Computed values

HSE06 gives Sb on Y's site in YAG (Y3Al5O12) (Ia-3d) (remark: the host's gap may be too narrow) an E(2+/0) - E$_{VBM}$ of 2.32 eV and an E$_{CBM}$ - E(2+/0) of 3.98 eV.

HISS predicts that Hf-site Mn in monoclinic hafnium dioxide (spin state with total moment 4 μB for defect charge +1 and 3 μB for defect charge 0) (remark: the spin is unsure; such values missed their lab check) has a vertical emission energy for radiative capture of an electron by the defect in charge state +1 of 4.20 eV.

PBE0-D3(BJ)//ωB97X-D3(BJ) gives gaseous CH3 (name: methyl radical) an AIE of 9.99 eV.

HSE06 on r2SCAN geometries gives an O atom (bonded to 2 In and 1 Ga; 3.44 Å from the defect) (the higher in coupling of 2 such) at an O vacancy (charge 0; the missing O was bonded to 1 In and 2 Ga; nearest metals Ga at 2.0 Å, In at 2.0 Å, Ga at 2.7 Å, Ga at 3.2 Å and In at 3.5 Å) in a-InGaO (In:Ga = 3:1) (remark: such values missed their lab check; a learned potential made the glass) a C_Q(¹⁷O) of 5.82 MHz.